First-principles data

At the r2SCAN level, Nb2WMo3 (space group Cmmm) shows an electronic density of states near the Fermi level (within about 0.4 eV) of 0.521 states/eV per atom.
According to HSE06, a neutral indium-on-tin antisite defect in Rh<sub>6</sub>In<sub>3</sub>B<sub>2</sub>Sn<sub>2</sub> (space group P-62m) (26-atom supercell, elemental reference states) (remark: doubtful: it includes the strain energy of another functional's geometry) has an E<sub>f</sub> of 0.32 eV.
At the HSE06 level, a neutral Sb vacancy in Ba6RhSb2 (space group P31m) (27-atom cell, from the pure elements) (remark: doubtful: it includes the strain energy of another functional's geometry) shows an E<sub>f</sub> of 3.60 eV.
At the WC level, RbLiSnBrCl<sub>5</sub> (space group P1) (remark: doubtful: it includes the strain energy of another functional's geometry) shows an enthalpy of mixing ΔH<sub>mix</sub> from the P312 end members RbLiSnCl<sub>6</sub> and RbLiSnBr<sub>6</sub> of -0.123 meV/atom.
At the MACE-MPA-0+D3(BJ) (machine-learned potential) level, Mo<sub>3</sub>S<sub>5</sub>Te (space group Cm) shows an incompressibility of 65 GPa.
At the PBEsol level, Tb<sub>2</sub>NiAs<sub>2</sub> (space group P6<sub>3</sub>/mmc) shows an a of 4.058 Å and a c lattice constant of 14.01 Å.
At the r²SCAN+rVV10 level, Ti<sub>2</sub>MnIr<sub>2</sub>CoAl<sub>2</sub> (space group P-4m2) (remark: doubtful: the run may have ended in a false, metastable or unconverged electronic or spin state) shows an electronic density of states near the Fermi level (within about 0.4 eV) of 0.626 states/eV per atom, an electron spin polarization in an energy window around E<sub>F</sub> of -11.33 % and a maximum site-projected spin moment of 2.865 μ_B.
At the MACE-MPA-0 (machine-learned potential) level, Pd4Ag3Ga (space group I4/mmm) (remark: without LO-TO splitting) shows a highest optical phonon frequency at Γ of 185 1/cm.
At the HSE06 level, D019 MoIr<sub>3</sub> shows an electronic density of states near the Fermi level (within about 0.2 eV) of 0.474 states/eV per atom.
At the r2SCAN level, the Rh<sub>7</sub>Pt<sub>2</sub>(10-10) surface (space group P-31m) (film thickness 8.1 Å) shows a γ<sub>surf</sub> of 2.47 J/m^2.
According to r2SCAN, Hf<sub>2</sub>TaGe<sub>6</sub> (space group C222) has a calculated energy gap of 0.00 eV.
According to r2SCAN, phosphorus substituting for sulfur (site 2 of 2) in SrCa<sub>5</sub>S<sub>6</sub> (space group C2/m) (1 out of 24) has an a of 7.075 Å, a b lattice parameter of 12.25 Å, a c lattice constant of 7.039 Å, an average distance from the impurity site to the 6 nearest atoms of 2.928 Å and a relative change in volume per atom of 0.416 %.